DFT results

formula & space group & method & result \\
\hline
orthorhombic SrAl2Te2Se2 & No. 66 & r2SCAN+rVV10 & shortest Al–Se distance 2.40 Å; shortest Al–Te distance 2.60 Å; shortest Sr–Te distance 3.36 Å \\
Er2Au2In & P4/mbm & r²SCAN & atomic volume 22.6 Å³/atom \\
tetragonal Co5Al2GeB2 & No. 127 & r²SCAN & plasma energy ħω_p 3.11 eV; rms band velocity at the Fermi level 3.66 ×10⁵ m/s; ρ0λ product 20.3 ×10⁻¹⁶ Ω m²; min. plasma freq. 2.09 eV; ħω_p (max) 4.50 eV; resistivity–mean free path product along the best axis 10.8 ×10⁻¹⁶ Ω m² \\
triclinic Rb4CoO4 & No. 2 & r2SCAN+U & effective hole mass 12° away from the [1−10] direction 20 mₑ; effective hole mass 21° away from the [111] direction 46 mₑ \\
monoclinic Na3Ni2PdO6 & No. 12 & r2SCAN+U & total magnetic moment per atom 0.00 Bohr magnetons per atom \\
tetragonal Zr4PdZn & No. 97 & r²SCAN & L* (CIELAB colour) 81; CIE a* 1; CIELAB yellow-blue coordinate b* 4; C*ab 5 \\
tetragonal LaPtAl6 & No. 123 & r²SCAN & mean La Bader volume 23.6 Å^3; mean Pt Bader volume 38.9 Å^3; mean Al Bader volume 15.0 Å^3 \\
tetragonal La2VRh3As4 & No. 115 & r²SCAN & rhodium 4d occupation number per atom 8.3; centre of gravity of the occupied Rh 4d states with respect to the Fermi energy -2.79 eV; arsenic 4s occupation number per atom 1.5; centre of gravity of the occupied As 4s states with respect to the Fermi energy -11.71 eV; arsenic 4p occupation number per atom 3.5; centre of gravity of the occupied As 4p states with respect to the Fermi energy -3.99 eV \\
Ti5Zn4Ga & P4/mmm & r²SCAN & rigidity modulus 70.1 GPa; elastic modulus (E) 175 GPa; Poisson coefficient 0.25; calculated density 6.15 g/cc; K 117 GPa; universal elastic anisotropy (AU) 1.0 \\
hexagonal TiCoAl & No. 189 & r²SCAN & single-crystal elastic constant C11 243 GPa; single-crystal elastic constant C12 124 GPa; single-crystal elastic constant C13 107 GPa; single-crystal elastic constant C33 192 GPa; single-crystal elastic constant C44 88.4 GPa \\
cubic TiIrCuZn & No. 216 & r²SCAN & N_3d(EF) of Ti in states/(eV·Ti atom) 1.18; N_5d(EF) of Ir in states/(eV·Ir atom) 0.40; N_3d(EF) of Cu in states/(eV·Cu atom) 0.19; N_3d(EF) of Zn in states/(eV·Zn atom) 0.013 \\
tetragonal Ni5AuGa4 & No. 123 & r²SCAN & ratio of absorption cross-section to particle volume for a small sphere suspended in water at wavelengths of 400 to 700 nm 26 μm²/μm³; ratio of absorption cross-section to particle volume for a small sphere suspended in water at wavelengths of 700 to 1350 nm 5.8 μm²/μm³ \\
monoclinic CrFeGe2 & No. 4 & r²SCAN & germanium 4p occupation number per atom 2.8; centre of gravity of the occupied Ge 4p states with respect to the Fermi energy -4.19 eV \\
Y2Ni3PtGa2 & P3m1 & r²SCAN & D(EF) 0.53 per eV per atom \\
orthorhombic Y3SbSe2 & No. 71 & r2SCAN+rVV10 & bare intraband plasma frequency ħω_p 5.02 eV; minimum Drude plasma frequency over polarization directions 4.63 eV; lowest plasmon frequency 16.58 eV; solar absorptance of an opaque sample 49 %; light transmittance τv of a 10 nm layer 70 %; hyperbolic window width 0.00 eV \\
YNi4In8 & I4/mmm & r²SCAN & D(EF) 0.38 per eV per atom \\